Calculated properties

Task: estimate the LAK on r²SCAN geometries result for a Zn atom (bonded to 4 O; 3.39 Å from the defect) at an O vacancy (charge 0; the missing O was bonded to 2 Ga and 1 Zn; nearest metals Ga at 1.3 Å, Zn at 1.9 Å, Ga at 2.5 Å, Ga at 3.1 Å and Zn at 3.4 Å) in amorphous InGaZnO4 (remark: such values missed their lab check; a learned potential made the glass).
Answer: C_Q (e²qQ/h) of ⁶⁷Zn -17.6 MHz